DFT results

C<sub>14</sub>H<sub>14</sub>N<sub>4</sub>O<sub>6</sub> (space group P-1, triclinic), at a pressure of 1.5 GPa | RS-DDH | theoretical direct band gap: 4.900 eV
1T-HfSe2 (space group P-3m1) | vdW-DF2 | hole effective mass (harmonic mean over directions): 0.640 m_0
CrRh3 (space group Pm-3m), -1% biaxial strain in the (001) plane | DFT-r2SCAN (remark: doubtful) | atomic volume: 14 Å^3/atom
Sn<sub>2</sub>AuNi<sub>2</sub> (space group P3m1, trigonal) | DFT-HSE06 | theoretical E<sub>gap</sub>: 0.0 eV
ordered Hf<sub>1.5</sub>Zr<sub>0.5</sub>OTe (space group P3m1, trigonal) | MACE-MPA-0 (machine-learned potential) | G<sub>VRH</sub>: 49.70 GPa | VRH-averaged elastic modulus E: 132.5 GPa | elastic constant C<sub>11</sub>: 178.4 GPa | elastic constant C<sub>12</sub>: 101.1 GPa | elastic constant C<sub>13</sub>: 104.1 GPa | elastic constant C<sub>33</sub>: 220.8 GPa
Na2Li2ZrS2O2 (space group C2/m) | SCAN | hole effective mass (harmonic mean over directions): 0.668 m_0
Cu<sub>4</sub>Ag<sub>2</sub>Ni (space group R3m, rhombohedral) | DFT-PBEsol (remark: doubtful) | maximum spin magnetic moment on a single atom: 0.000 μB
WMo<sub>2</sub>TaTe<sub>8</sub> (space group Imm2, orthorhombic) | rVV10 | atomic volume: 27 Å^3/atom
HgPb<sub>7</sub>Se<sub>7</sub>Te (space group P3m1, trigonal) | DFT-HSE06 (remark: doubtful: it includes the strain energy of another functional's geometry) | E<sub>form</sub>: -0.4 eV/atom
Al<sub>2</sub>ZnTa (space group I-4m2, tetragonal) | DFT-PBEsol | longitudinal wave speed c<sub>L</sub> in a polycrystal: 5.598 km/s | isotropic aggregate V<sub>S</sub>: 3.305 km/s | Debye temperature derived from elastic moduli: 438.7 K
ordered Ge<sub>0.5</sub>Si<sub>0.5</sub>O<sub>2</sub> (space group P-42<sub>1</sub>m, tetragonal), +1.6% (001) biaxial strain | DFT-PBEsol | hole effective mass (harmonic mean over directions): 1.327 m_0 | energy relative to the unstrained structure: 5.507 meV per atom | mean in-plane stress σ<sub>∥</sub> (positive = tensile): 6.417 GPa
C<sub>3</sub>H<sub>3</sub>BrO<sub>2</sub> (space group Cmc2<sub>1</sub>, orthorhombic), at a pressure of 1 GPa | vdW-DF-C09 | hole effective mass (harmonic mean over directions): 5.046 m_0